Simulation summary

formula; symmetry; system; method; result
Au3AgPd2Cr2; Fmmm; -; LDA; magnetic moment 1.04 μB per atom
La2Fe2P2N; C2/m; -; r2SCAN+rVV10; density of states within about 0.2 eV of the Fermi energy 0.684 states/eV per atom
Hg3CdS2SeTe; Amm2; -; r²SCAN; mean nearest-neighbour (NN) distance of mercury for a coordination number of 4 2.668 angstrom
IrKCs2F6; Fm-3m; (1 1 0) surface, 9.6 Å film; PET-MAD-S 1.6 (machine-learned potential); surface energy per unit area 0.46 J/m^2